Simulation summary

With transition-state theory on RPBE with PBEsol's prefactor, we obtain for a single Sn atom adsorbed at the B step edge (triangular microfacet) of Ru(0001) (remark: the same calculation in r2SCAN+rVV10 missed its lab check on barriers) a hopping rate per path for step descent at 25 °C of 6100 s⁻¹, a hopping rate per path for step descent at 100 °C of 270000 s⁻¹, a hopping rate per path for step descent at 250 °C of 2e+07 s⁻¹ and a hopping rate per path for step descent at 400 °C of 2.2e+08 s⁻¹.